Computed values

Y2BaTe4 (space group Pnma, orthorhombic); r2SCAN; ΔEf -1.85 eV atom⁻¹
CuRh4Sc3 (space group R-3m, rhombohedral); phonons alone in r²SCAN, at 300 K; electron MFP at room temperature (r²SCAN, incl. SOC correction if any) 15.6 nm; intrinsic (phonon-limited) resistivity ρ at room temperature 11.69 μΩ-cm
TiNa2Rb2O4 (space group I-42m, tetragonal), start: r²SCAN; G₀W₀@r²SCAN; lowest direct r2SCAN+G0W0 bandgap 5.60 eV; Eg,dir − Eg (G0W0 on r2SCAN) 0.05 eV
TaNaN2 (space group R-3m, rhombohedral); HSE06; ΔEf -0.97 eV atom⁻¹
1T-platinum diselenide (space group P-3m1, trigonal); HSE06+D3; ΔEf -0.46 eV atom⁻¹
Bi2(SO4)3 (space group C2/c); Meep, on r²SCAN with the gap of HSE06; extinction ratio of the wire grid at 193 nm 13.3 dB; wire-grid polarizer transmittance at 193 nm 44 %
Al2InSc2 (space group P4/mbm, tetragonal); r2SCAN; mean atomic volume 20.2 A^3/atom
TlTi3 (space group I4/mmm, tetragonal); r2SCAN; largest atomic magnetic moment 0.81 Bohr magnetons; Js 0.00 T; Fermi-level spin polarization magnitude 0.00 %
PtTh3Te2 (space group C2/m); r²SCAN+rVV10; rigidity modulus 37 GPa; Young's modulus 95 GPa
ZnInPSe (space group R3m); derived from AMSET without the carriers' screening of phonons (r²SCAN's bands fitted to HSE06's, with spin-orbit coupling), and from the phonons' Boltzmann equation (r²SCAN); p-type zT_max at 600 K with κ_lat extrapolated from 300 K 0.127
(100)-oriented Pt2YSi surface (space group Pnma, orthorhombic); r2SCAN; WF 2.84 eV
AuRhBa2 (space group P63/mmc, hexagonal); r²SCAN+rVV10; mean atomic volume 37.8 A^3/atom
spinel ZnGa2O4 (space group Fd-3m), gap: HSE06, wavelength: 589, thickness: 500; r2SCAN; computed EP at the smallest direct gap 9.28 eV
Hf2Pd3Cu (space group P4mm); r2SCAN; lowest principal value of ρe-ph at room temperature from the r2SCAN functional 8.86 μΩ-cm; ratio of the largest to the smallest principal resistivity calculated with r2SCAN 1.66; phonon contribution to the resistivity at 77 K (Ziman formula, r2SCAN meta-GGA) 1.92 μΩ-cm; phonon-limited (1/ρ)(dρ/dT) at room temperature from r2SCAN 0.350 % per K; Drude momentum relaxation time at room temperature calculated with r²SCAN 27.6 fs; ħω_p (r²SCAN) 4.16 eV
Ti5Al2N3 (space group R-3m, rhombohedral); r2SCAN; r2SCAN electron-phonon resistivity at room temperature in the lowest-resistivity direction, including any SOC correction 35.61 μΩ-cm
(010)-oriented PtBa surface (space group Cmcm, orthorhombic); r2SCAN; WF 2.02 eV